Calculated properties

According to r2SCAN, BaLaAuO3 (space group #63) has a gold electric field gradient (Vzz) of -55.3 ×10²¹ V/m², an asymmetry parameter of the electric field gradient at Au of 0.14, an absolute value of the nuclear quadrupole coupling constant of gold of 732 MHz and a highest-frequency Au NQR line of 367 MHz.
At the HSE06 level, a H–Ta defect pair (H_i–Ta_Mo) in 2H-moly disulfide shows an association energy for Fermi energy at the valence band edge (> 0 is attractive) of 0.52 eV, an association energy for Fermi energy at mid-gap (> 0 is attractive) of 0.52 eV and an association energy for Fermi energy at the conduction band edge (> 0 is attractive) of -0.08 eV.
At the r2SCAN level, Zr4AuZn3 (space group Pmm2) shows a gold electric field gradient (Vzz) of 36.6 ×10²¹ V/m², an asymmetry parameter of the electric field gradient at Au of 0.21, an absolute value of the nuclear quadrupole coupling constant of gold of 484 MHz and a highest-frequency Au NQR line of 244 MHz.
According to r²SCAN + SOC, FeCo2Al3 (space group #123) has a magneto-crystalline anisotropy energy density K_MCA of -0.13 MJ/m³ and an anisotropy energy E_ani of -0.019 meV per magnetic atom.
At the r2SCAN level, 193Ir Mössbauer spectroscopy of CrIr2Pd (space group #166) shows a quadrupolar splitting for Ir of 0.75 mm/s, an iridium electric field gradient (Vzz) of 4.62 ×10²¹ V/m² and an asymmetry parameter of the electric field gradient at Ir of 0.55.
At the r2SCAN level, the 197Au Mössbauer spectrum of Mg6AuBi2 (space group P-62m) shows a quadrupolar splitting for Au of 2.30 mm/s, a gold electric field gradient (Vzz) of 21.7 ×10²¹ V/m² and an asymmetry parameter of the electric field gradient at Au of 0.00.
At the r2SCAN level, hetaerolite (zinc manganese oxide) shows a Weiss constant θ of -257 K. Experimentally, ZnMn2O4 (I41/amd) has a Curie-Weiss temperature of -570 K.
According to r2SCAN, Ag2PF6 (space group C2/c) has a volume-normalized absorption cross section of a small nanosphere in water (400–700 nm) of 1.3 μm²/μm³ and a volume-normalized absorption cross section of a small nanosphere in water (700–1350 nm) of 22 μm²/μm³.
According to r2SCAN, 193Ir Mössbauer spectroscopy of IrAl3 (space group #136) has a quadrupolar splitting for Ir of 0.45 mm/s, an iridium electric field gradient (Vzz) of 2.81 ×10²¹ V/m² and an asymmetry parameter of the electric field gradient at Ir of 0.54.
According to r²SCAN+U+rVV10 shifted to the HSE06 gap, TiVCl6 (space group P-31m) has an α at 589 nm (direct transitions only) of 16 per μm.
According to r²SCAN with HSE06 band edges, a film of TaCo3 on β-Ga2O3(-201) (remark: this method failed its lab check) has a barrier height ΦBn of 0.45 eV and a barrier height ΦBp of 3.74 eV.
According to r2SCAN, La2CoAgC (space group #123) (remark: The state that began with all its spins parallel has lost its moments, and lies 47 meV per spin above this order in r2SCAN, which is far less than parallel spins do in the model. So its spins don't follow the model, and none of these values can be relied on) has a mean spins by Hirshfeld partitioning (Co) of 1.16 μB.
At the r²SCAN+rVV10 level, monolayer ZrS2 on a Re(0001) electrode shows a vacuum level (VL) shift due to the added sheet of 0.177 eV.
At the r²SCAN + SOC level, Hf3Zr3FeSn2 (space group #189) shows an orbital contribution to the Hf magnetic moment with spins oriented along the c axis of -0.009 μ_B, an orbital contribution to the Zr magnetic moment with spins oriented along the c axis of 0.004 μ_B, an orbital contribution to the Fe magnetic moment with spins oriented along the c axis of 0.033 μ_B, a Hf orbital magnetic moment (spin quantization axis along b) of -0.012 μ_B and a Zr orbital magnetic moment (spin quantization axis along b) of 0.003 μ_B.
According to r2SCAN, 197Au Mössbauer spectroscopy of TiCuAu (space group #107) has a quadrupolar splitting for Au of -1.11 mm/s, a gold electric field gradient (Vzz) of -10.4 ×10²¹ V/m² and an asymmetry parameter of the electric field gradient at Au of 0.00.
At the r2SCAN level, the 197Au Mössbauer spectrum of AcAuGa6 (space group P4/mmm) shows a quadrupolar splitting for Au of 0.34 mm/s, a gold electric field gradient (Vzz) of 3.24 ×10²¹ V/m² and an asymmetry parameter of the electric field gradient at Au of 0.00.
According to r²SCAN+U, BiMn3(BO3)4 (space group C2) has a u_rms(Bi) along a at 298 K of 0.074 Å, a b-axis RMS displacement of Bi at 298 K of 0.079 Å, a 298 K rms displacement ⟨u_c²⟩^(1/2) of bismuth atoms of 0.077 Å, a u_rms(Mn) along a at 298 K of 0.062 Å, a b-axis RMS displacement of Mn at 298 K of 0.058 Å and a 298 K rms displacement ⟨u_c²⟩^(1/2) of manganese atoms of 0.077 Å.
According to r²SCAN + SOC, Ta2Co2In (space group #127) has a magneto-crystalline anisotropy energy density K_MCA of 0.81 MJ/m³ and an anisotropy energy E_ani of 0.19 meV per magnetic atom.
According to r2SCAN, LaPtAl2Ge (space group I4mm) has a platinum electric field gradient (Vzz) of -2.93 ×10²¹ V/m² and an asymmetry parameter of the electric field gradient at Pt of 0.00.
At the r2SCAN level, 193Ir Mössbauer spectroscopy of BaIr2Zn (space group #166) shows a quadrupolar splitting for Ir of 2.41 mm/s, an iridium electric field gradient (Vzz) of 15.6 ×10²¹ V/m² and an asymmetry parameter of the electric field gradient at Ir of 0.00.
At the r2SCAN level, CeSm4N5 (space group #87) shows a distance to the convex hull of 1 meV per atom.
According to r²SCAN+rVV10 shifted to the HSE06 gap, Cs2PdI2Cl4 (space group #139) has an α at 589 nm (direct transitions only) of 43 per μm.
According to r²SCAN + SOC, n-type carriers in WTe2 (tungsten(IV) telluride) (space group #187) (remark: The undoped crystal's own electrons and holes change the coefficient by 10 μV/K or more up to 10¹⁹ per cm³ at 900 K, and the second set's often at heavier doping and lower temperature too. Those values hang on the gap, and on giving electrons and holes the same relaxation time. r2SCAN usually makes a gap too narrow. HSE06 gives these bands a gap of 0.97 eV) has a peak relaxation-time-normalized power factor at room temperature of 26 ×10¹⁰ W/(m K² s), a peak relaxation-time-normalized power factor at 600 K of 58 ×10¹⁰ W/(m K² s) and a peak relaxation-time-normalized power factor at 900 K of 81 ×10¹⁰ W/(m K² s).
According to r²SCAN+rVV10, F-43m AlAs(100) on P-4m2 Ga2AsP(001) [zincblende (100)], fit 4 has a separation work of 2.78 J/m².
At the r²SCAN with HSE06 band edges level, substitutional Cl on the O site (Cl_O) in ilmenite-type lithium metaniobate (space group #148) (growth conditions most conducive to defect formation) shows a defect formation energy with EF halfway between the VBM and CBM of 0.42 eV.
According to r2SCAN, In2(CN2)3 (space group #167) (at a temperature of 600 K) has a grain-interior phonon thermal conductivity parallel to c at 100 nm grain size of 4.3 W/(m·K).
According to r2SCAN, the 197Au Mössbauer spectrum of Co2AuZn3 (space group Cmmm) has a quadrupolar splitting for Au of 2.06 mm/s, a gold electric field gradient (Vzz) of 19.3 ×10²¹ V/m² and an asymmetry parameter of the electric field gradient at Au of 0.20.
According to r²SCAN+U, KNiGa2(PO4)3·2H2O (space group C2/c) (at 300 K) has a median free path ℓ of the phonons that carry heat of 7.0 nm, a median group speed of heat-conducting phonon modes of 2.4 km/s and a median lifetime of heat-carrying phonons of 2.9 ps.
At the r²SCAN + SOC level, K3Mn2Cl2F5 (space group I4/mmm) shows a magneto-crystalline anisotropy energy density K_MCA of -0.034 MJ/m³ and an anisotropy energy E_ani of -0.023 meV per magnetic atom.
At the r2SCAN level, ZrRhPdAu (space group #47) shows an absolute value of the nuclear quadrupole coupling constant of gold of 121 MHz and a highest-frequency Au NQR line of 69.4 MHz.
According to GW (G0W0 from HSE06), TaMnRuGe (space group #216) has a calculated direct band gap of 0.73 eV.
According to r²SCAN+rVV10 with HSE06 band edges, Pm on V's site in V2O3(SeO3)2 (space group P21/c) (site 4e at 0.39 0.13 0.63, in the growth that favours it most) (remark: further charges may be stable) has a defect formation energy with EF halfway between the VBM and CBM of 3.43 eV.